Within DFT-LDA, polar orthorhombic HfO2 (space group Pca2_1) with compensating V_O on 1.56% of O sites and La on 6.25% of cation sites, the dopants filling adjacent cation planes normal to the b axis in turn (zero external stress, Hf30La2O63 periodic cell, one domain, index 1 for the long axis and 3 for the polar axis, pointing along P relative to fluorite) (remark: not checked against measurements) is found to have a piezoelectric coefficient e33 of -1.84 C/m2, a piezoelectric coefficient e31 of -1.53 C/m2, a piezoelectric coefficient e32 of -1.42 C/m2, a piezoelectric coefficient e15 of -0.26 C/m2 and a piezoelectric coefficient e24 of 0.68 C/m2.
Within binary-encounter-Bethe (BEB) theory on Hartree-Fock orbitals with an ωB97M-V threshold, gaseous GeH2(CF3) (name: dihydrido(trifluoromethyl)germanium) (remark: this method missed its lab check) is found to have a maximum total electron ionization cross section σ_max of 7.83 Å².
AlN(0001) after 6.0 HCl per nm² adsorb on a surface having three Al–OH and one Al–H2O per four top-layer Al atoms (1.00 nm² surface cell) was studied in r2SCAN+rVV10 (remark: a rebuilt layer, which a real surface needn't reach; the polar slab has an unscreened field; the starting surface has a lower form), where its change in vacuum level on surface modification, aligned to the potential in the slab interior equals 1.27 eV.
A random distribution of Zr on the Ti sublattice of TiSi2 in Fddd, no. 70 (74% of Ti sites, equivalent to 24.8 per 100 total lattice sites) was studied in GGA-PBEsol, where its typical spacing from one titanium atom to the closest other titanium atom equals 3.32 Å, its typical dNN(Ti→Zr) equals 3.29 Å, its typical dNN(Ti→Si) equals 2.59 Å, its typical spacing from one zirconium atom to the closest other zirconium atom equals 3.29 Å, its typical dNN(Zr→Si) equals 2.66 Å and its typical spacing from one silicon atom to the closest other silicon atom equals 2.56 Å.
O_i defect in amorphous In-Ga oxide, cation ratio In:Ga = 3:1 was studied in HISS (remark: a learned potential made the glass; not checked against measurements; it may sooner change its charge at most sites; a lower hop is often missed), where its standard deviation over sites of the lowest single-hop barrier (charge 0, the O-O bond passes to another pair of O) equals 0.19 eV.
SiH3N(CH3)2* on Mo3Si(110) (Si-terminated) with 7.4 Br per nm² pre-adsorbed (surface cell area 1.35 nm²) was studied in rev-vdW-DF2, where its Bader charge on the adsorbate (net) equals 0.06 e, its work-function difference between the surface with and without the adsorbate equals -0.28 eV and its highest adsorbate normal-mode frequency (harmonic approximation) equals 3009 1/cm.
Within r2SCAN+rVV10, substitutionally doped 2H-WSe2 (P63/mmc, Cl on Se, site fraction 6.25%, N_Cl = 2.0×10²¹ cm⁻³) (undoped r2SCAN+rVV10 cell shape and volume, layered bulk with periodically placed neutral dopants) (remark: not checked against measurements; rough, as the carriers share unlike valleys) is found to have a mean linear eigenstrain of the cell of -0.251 %, an eigenstrain along the c axis of -0.214 %, a strain normal to the c axis if the cell were allowed to relax of -0.270 %, a linear lattice dilation per unit dopant density of -1.24 Å^3 and a computed energy gap change attributable purely to doping-induced lattice strain of -0.008 eV.
Within r²SCAN, a Zn atom (bonded to 2 O and 1 H; to 4 O without the defect; 1.73 Å from the defect) at interstitial H (charge -1; as H on metal; nearest metals Zn at 1.7 Å, Zn at 1.7 Å, Zn at 1.9 Å, Zn at 3.1 Å and Zn at 3.2 Å) in amorphous In-Zn oxide (In:Zn = 1:5) (remark: not checked against measurements; a learned potential made the glass; usually not the lowest form at this charge; without the cell's charged background, about 0.2 eV higher per unit of positive charge; with the core hole its sign may differ) is found to have an initial-state Zn 1s core-level binding energy shift relative to the Zn average in the defect-free film of 1.88 eV and an initial-state chemical shift of the Zn 1s XPS binding energy from the same atom's defect-free value of 1.39 eV.
Interstitial C paired with interstitial H in RuAl in Pm-3m, no. 221 (CsCl type structure, 108-site supercell, 1.99 Å apart, sharing 3 host neighbours, C beside 2 Al and 4 Ru, H beside 2 Al and 2 Ru) was studied in r²SCAN, where its relaxation volume change ΔV_rel on pairing equals 0.0 Å^3, its largest displacement among the host lattice atoms equals 0.46 Å, its QTAIM atomic charge q(C) equals -1.48 e, its closest C-Al contact equals 1.92 Å, its QTAIM atomic charge q(H) equals -0.46 e and its closest H-Al contact equals 1.71 Å.
The band of the antisymmetric C-H stretch of CH3 bonded to N (the lower in wavenumber of 2 such; 9 modes per cell) at the reacting site after the step Ge-H* + Hf(NMe2)4 → Ge-Hf(NMe2)3* + HNMe2 on Ge(111):H with one H on every atop site (cell area 1.2 nm²) was studied in GGA-PBEsol (remark: the product may have lower forms), where its intensity-weighted mean harmonic frequency equals 2923 1/cm.
Within HSE06 on r2SCAN geometries, an O atom (bonded to 2 Ga and 1 Zn; 3.11 Å from the defect) at an O vacancy with one H 3.7 Å away (charge -1; as H on metal; the missing O was bonded to 2 Ga and 1 Zn; the metals nearest to the vacant site are Zn at 1.4 Å, In at 1.9 Å, Zn at 2.3 Å, Ga at 3.0 Å and Zn at 3.3 Å) in a-InGaZnO (In:Ga:Zn = 1:1:2) (remark: such values missed their lab check; a learned potential made the glass; metals trap two of the electrons, and in HSE06 such forms are almost never as stable as charge +1) is found to have a ¹⁷O NMR quadrupolar coupling parameter C_Q of 5.89 MHz.
An O atom (bonded to 1 Ga and 3 Zn; 3.65 Å from the defect) at an O vacancy holding one H (charge +1; as H on metal; the missing O was bonded to 1 Ga and 2 Zn; nearest metals Ga at 1.7 Å, Zn at 1.9 Å, Zn at 2.1 Å, Ga at 3.2 Å and Zn at 3.2 Å) in amorphous Ga-Zn oxide (Ga:Zn = 1:5) was studied in HSE06 on r2SCAN geometries (remark: such values missed their lab check; a learned potential made the glass), where its ¹⁷O NMR quadrupolar coupling parameter C_Q equals 2.93 MHz.